Formula & Symmetry & Functional & Remark & Result \\
\hline
Cs2CoAl2O5 & R-3m & r2SCAN+U & - & maximum local magnetic moment 2.30 μB; volume magnetization μ0M 0.00 T; magnetic energy difference ΔE = E_other − EFM (lowest-energy other order) -1 meV per magnetic atom \\
monoclinic VRb2O3 & C2/m, No. 12 & r2SCAN+U & - & maximum local magnetic moment 0.57 μB; volume magnetization μ0M 0.00 T; magnetic energy difference ΔE = E_other − EFM (lowest-energy other order) -74 meV per magnetic atom \\
trigonal PtAs2O6 & P-31m, No. 162 & r²SCAN & - & maximum local magnetic moment 1.26 μB; volume magnetization μ0M 0.00 T; magnetic energy difference ΔE = E_other − EFM (lowest-energy other order) -62 meV per magnetic atom \\
monoclinic Mn3Ni2F10 & C2/m, No. 12 & r2SCAN+U & - & maximum local magnetic moment 4.27 μB; volume magnetization μ0M 0.06 T; magnetic energy difference ΔE = E_other − EFM (lowest-energy other order) -24 meV per magnetic atom \\
cubic Ni2MgH6 & Fd-3m, No. 227 & r²SCAN & - & maximum local magnetic moment 0.28 μB; volume magnetization μ0M 0.16 T; magnitude of the spin polarization at the Fermi level 30 %; magnetic energy difference ΔE = E_other − EFM (lowest-energy other order) 7.3 meV per magnetic atom \\
orthorhombic Al5Ni15Ce4 & Amm2, No. 38 & r²SCAN & the magnetic order is undecided & maximum local magnetic moment 0.49 μB; volume magnetization μ0M 0.02 T; magnitude of the spin polarization at the Fermi level 10 %; magnetic energy difference ΔE = E_other − EFM (lowest-energy other order) 0.0 meV per magnetic atom \\
Ca4FeO5 & I4/mmm & r2SCAN+U & - & maximum local magnetic moment 3.46 μB; volume magnetization μ0M 0.00 T; magnetic energy difference ΔE = E_other − EFM (lowest-energy other order) -25 meV per magnetic atom \\
La3Al2Ge2 & Immm & r²SCAN & - & maximum local magnetic moment 0.20 μB; volume magnetization μ0M 0.00 T; magnitude of the spin polarization at the Fermi level 0.0 %; magnetic energy difference ΔE = E_other − EFM (lowest-energy other order) -5 meV per magnetic atom \\
Np2Rh2In & P4/mbm & r²SCAN & - & maximum local magnetic moment 3.42 μB; volume magnetization μ0M 0.00 T; magnitude of the spin polarization at the Fermi level 0.0 %; magnetic energy difference ΔE = E_other − EFM (lowest-energy other order) -9 meV per magnetic atom \\
KMnFeF6 & F-43m & r2SCAN+rVV10 & - & maximum local magnetic moment 4.09 μB; volume magnetization μ0M 0.00 T; magnetic energy difference ΔE = E_other − EFM (lowest-energy other order) -205 meV per magnetic atom \\
tetragonal Mn2NaAsSe & I4mm, No. 107 & r²SCAN & - & maximum local magnetic moment 3.96 μB; volume magnetization μ0M 0.00 T; magnetic energy difference ΔE = E_other − EFM (lowest-energy other order) -482 meV per magnetic atom \\
monoclinic VNiY2O6 & P2_1/c, No. 14 & r²SCAN & - & maximum local magnetic moment 1.59 μB; volume magnetization μ0M 0.00 T; magnetic energy difference ΔE = E_other − EFM (lowest-energy other order) -18.2 meV per magnetic atom \\